Calculated properties

Formula & System & Theory & Maximum PF/τ at 300 K [×10¹⁰ W/(m K² s)] & Maximum PF/τ at 600 K [×10¹⁰ W/(m K² s)] & Maximum PF/τ at 900 K [×10¹⁰ W/(m K² s)] \\
\hline
2H-WTe$_2$ & electron transport & HSE06 with spin–orbit coupling & 28 & 65 & 90 \\